{"compound": "cobalt", "space_group": "P6₃/mmc, no. 194", "system": "Pᵢ diffusion, ferromagnetically ordered", "method": "PBEsol on rescaled RPBE geometries", "remark": "not checked against measurements", "3D migration energy barrier Em without zero-point correction [eV]": 0.72, "migration energy Em for three-dimensional diffusion including RPBE ZPE [eV]": 0.71}
{"compound": "tungsten mononitride", "space_group": "Pm3̄m, no. 221", "system": "Heᵢ diffusion", "method": "r2SCAN", "remark": "not checked against measurements; a lower path may have been missed", "3D migration energy barrier Em without zero-point correction [eV]": 5.20, "ZPE-corrected migration barrier for 3D diffusion [eV]": 5.17}
{"compound": "niobium disilicide", "space_group": "P6₂22, no. 180", "system": "Cᵢ diffusion", "method": "r2SCAN+rVV10 on rescaled r2SCAN geometries", "remark": "not checked against measurements", "3D migration energy barrier Em without zero-point correction [eV]": 1.21, "Em for 3D diffusion (incl. r2SCAN ZPE) [eV]": 1.19}
{"compound": "zirconium mononitride", "space_group": "Fm3̄m, no. 225", "system": "Brᵢ diffusion, host N pushed off its site and replaced by Br in the relaxed initial state", "method": "PBEsol on rescaled r2SCAN geometries", "remark": "not checked against measurements; the small cell strains the interstitial, raising its energy; the small cell strains the saddle, raising its energy", "3D migration energy barrier Em without zero-point correction [eV]": 2.78, "Em for 3D diffusion (incl. r2SCAN ZPE) [eV]": 2.77}
{"compound": "Ni2Si", "space_group": "Pnma", "system": "Ar migration by the interstitial mechanism, at rest Ar takes a site of Si and pushes that atom out", "method": "r2SCAN+rVV10 on rescaled r2SCAN geometries", "remark": "not checked against measurements; the whole cell distorts with the interstitial, so it may depend much on the cell's size; the small cell strains the interstitial, raising its energy; the small cell strains the saddle, raising its energy; one hop wasn't confirmed by a DFT saddle, so a barrier may be higher; a lower path may have been missed; reaching this path from the most stable site may cost more", "3D migration energy barrier Em without zero-point correction [eV]": 1.04, "Em for 3D diffusion (incl. r2SCAN ZPE) [eV]": 1.03}
{"compound": "niobium monocarbide", "space_group": "Fm3̄m, no. 225", "system": "Oᵢ diffusion, host C pushed off its site and replaced by O in the relaxed initial state", "method": "r2SCAN+rVV10 on rescaled r2SCAN geometries", "remark": "not checked against measurements; reaching this path from the most stable site may cost more", "3D migration energy barrier Em without zero-point correction [eV]": 1.35, "Em for 3D diffusion (incl. r2SCAN ZPE) [eV]": 1.36}